DFT results

1. manganese indium fluoride MnInF4 in P-1: r²SCAN+U computed energy gap 2.40 eV
2. HoP5O14 in C2/c: DFT-HSE06 (remark: 4f levels left out) computed energy gap 7.49 eV
3. NbOICl2 in C2: r²SCAN+rVV10 computed energy gap 1.47 eV
4. strontium copper germanide SrCu5Ge2 in Immm: DFT-r2SCAN computed energy gap 0.00 eV
5. rubidium potassium arsenide Rb3K2As4 in C2/m: r²SCAN+rVV10 computed energy gap 0.00 eV
6. lanthanum copper oxide La4Cu2O in I4/mmm: DFT-r2SCAN computed energy gap 0.00 eV
7. yttrium titanium oxide Y3Ti4O12 in Pnma: r²SCAN+U computed energy gap 0.93 eV
8. CrOF in P2_1/c: DFT-HSE06 computed energy gap 4.03 eV
9. Mn2Sb3O6Cl in P2/c: DFT-HSE06 computed energy gap 3.25 eV
10. Sr6Si2O in P2_1/c: DFT-HSE06 computed energy gap 0.58 eV
11. LiZrCoSn in F-43m: DFT-HSE06 computed energy gap 1.51 eV
12. Cs2PtCl4F2 in I4/mmm: r²SCAN+rVV10 computed energy gap 2.07 eV
13. thulium tungsten oxide Tm6WO12 in R-3: DFT-HSE06 (remark: 4f levels left out) computed energy gap 4.47 eV
14. intermetallic TiRh4Ga3 in P4/mmm: DFT-r2SCAN computed energy gap 0.00 eV
15. francium chromium hydride Fr3CrH6 in Fm-3m: DFT-HSE06 computed energy gap 4.11 eV
16. Ni2HTeO6 in P1: DFT-HSE06 computed energy gap 2.12 eV
17. iron oxide Fe21O23 in P1: DFT-HSE06 computed energy gap 1.71 eV
18. sodium cadmium zirconium oxide Na3Cd2ZrO6 in C2/m: DFT-HSE06 computed energy gap 0.19 eV
19. yttrium silver molybdenum oxide YAgMo2O8 in I-4m2: DFT-HSE06 computed energy gap 3.27 eV
20. ordered SrZr0.5Ti0.5O3 in I4/m: DFT-HSE06 computed energy gap 4.20 eV
21. ErCo(CN)6 in P63/mmc: DFT-HSE06 (remark: 4f levels left out) computed energy gap 6.14 eV
22. hafnium nickel tin antimonide Hf10NiSnSb4 in I422: DFT-r2SCAN computed energy gap 0.00 eV
23. manganese tin sulfide Mn2SnS4 in P2/m: DFT-r2SCAN computed energy gap 0.00 eV
24. gallium protactinium iodide GaPaI6 in C2/m: DFT-HSE06 computed energy gap 1.72 eV
25. ordered BI2Br in Pm: DFT-HSE06 computed energy gap 3.52 eV
26. Ba2VO3F in Pmmn: r²SCAN+U computed energy gap 1.21 eV
27. La2GeI2 in R-3m: GW (G0W0@r²SCAN) computed energy gap 0.73 eV
28. ordered Cs0.25Rb0.75Cl in Cmmm: DFT-HSE06 computed energy gap 6.27 eV
29. lithium copper uranium sulfide Li2Cu2US4 in C2/m: DFT-HSE06 computed energy gap 1.73 eV
30. intermetallic Y3Cu2Zn in P4/mmm: DFT-r2SCAN computed energy gap 0.00 eV
31. iron germanide Fe13Ge2 in P-1: DFT-r2SCAN computed energy gap 0.00 eV
32. cesium oxide Cs2O2 in Immm: GW (G0W0@r²SCAN) computed energy gap 3.95 eV